DFT results

Ti-Ni compound Ti₂Ni₃ [C2/m] by r2SCAN => mean distance from the Ni site to its 12 nearest neighbours 2.602 Å
Ni-Ag compound Ni₂Ag₅ [C2/m] by r2SCAN => mean distance from the Ni site to its 12 nearest neighbours 2.756 Å